formula; symmetry; system; method; remark; arsenic-75 quadrupolar coupling constant CQ [MHz]; integrated spin magnetization in the atom's Voronoi volume [electrons]
zinc-blende GaAs; F-43m; Ga on As's site next to Ga on As's site, charge +1, spin 1/2, about Cs symmetry, nucleus: As with 4 Ga at 2.45 to 2.47 Å, 3.39 Å from the atom with the most spin, mean of 2 alike; r²SCAN on HSE06 geometries; the ground state is unsure; 45.4; 0.058